Calculations on Au₂CaSrGe₂ (P3̄m1) with r²SCAN yield a stiffness coefficient c11 of 140 GPa, a stiffness coefficient c12 of 58.8 GPa, a stiffness coefficient c13 of 42.5 GPa, a stiffness coefficient c33 of 58.7 GPa, a stiffness coefficient c44 of 30.6 GPa and a stiffness coefficient c14 of 2.3 GPa.
With r²SCAN, we obtain for Cu₃PdLa₄ (Pmm2) a stiffness coefficient c44 of 15.3 GPa, a stiffness coefficient c55 of 4.1 GPa and a stiffness coefficient c66 of 12.7 GPa.
With r²SCAN, we obtain for Pt₂Ca₃P₄ (C2/m) a stiffness coefficient c11 of 138 GPa, a stiffness coefficient c12 of 59.2 GPa, a stiffness coefficient c13 of 65.5 GPa, a stiffness coefficient c22 of 208 GPa, a stiffness coefficient c23 of 67.6 GPa and a stiffness coefficient c33 of 159 GPa.
With r²SCAN, we obtain for Ca3Si (Pnma) a stiffness coefficient c11 of 37.7 GPa, a stiffness coefficient c12 of 17.8 GPa, a stiffness coefficient c13 of 21.0 GPa, a stiffness coefficient c22 of 47.2 GPa, a stiffness coefficient c23 of 18.5 GPa and a stiffness coefficient c33 of 42.5 GPa.